- YNi3Zn2 in P6/mmm, on the lattice of YNi3Cu2: BEEF-vdW electronic density of states near the Fermi level (within about 0.2 eV) 0.580 states/eV per atom, highest spin magnetic moment among all atomic sites 0.000 Bohr magnetons
- corundum V2O3, -3% biaxial strain in the (10-10) plane, other dimensions held: optB88-vdW+U electronic density of states near the Fermi level (within about 0.2 eV) 0.198 states/eV per atom, spin polarisation near the Fermi level 99.85 %, highest spin magnetic moment among all atomic sites 1.922 Bohr magnetons [observed: unstrained V2O3 (R-3c): ordered moment = 1.2 μB (for V)]